Computed values

Compound, Symmetry, Case, Method, Remark, Result
monoclinic Ge4SSe7, Pm, -, PBEsol+D3(BJ), -, electronic density of states near the Fermi level (within about 0.4 eV) 0.265 states/eV per atom
hexagonal Hf3Sn3P5N3, P-6, on the lattice of Sn3Ge3P5N3, vdW-DF, -, electronic density of states near the Fermi level (within about 0.4 eV) 0.213 states/eV per atom
tetragonal Zr2CN, P4/mmm, P4/mmm order with 67% unlike pairs, DFT-PBE, -, electronic density of states near the Fermi level (within about 0.4 eV) 0.252 states/eV per atom; energy relative to the P4mm ordering -12.48 meV per atom
In2Al4N5P, P3m1, -, DFT (r2SCAN), -, electronic density of states near the Fermi level (within about 0.4 eV) 0.037 states/eV per atom
La2Ru3Pt3B4, P6/mmm, -3% biaxial strain in the (10-10) plane, DFT-PBE, -, electronic density of states near the Fermi level (within about 0.4 eV) 0.414 states/eV per atom
trigonal GaB5N3P3, P3m1, at 1.5 GPa, GFN1-xTB (tight binding), -, electronic density of states near the Fermi level (within about 0.4 eV) 0.093 states/eV per atom
CrN, I4/mmm, -, MS2, doubtful, electronic density of states near the Fermi level (within about 0.4 eV) 0.069 states/eV per atom
Ir2CoAl3, C2/m, +1.2% uniaxial strain along [010], DFT (r2SCAN), doubtful, electronic density of states near the Fermi level (within about 0.4 eV) 0.271 states/eV per atom; spin polarisation in the vicinity of the Fermi level 45.41 %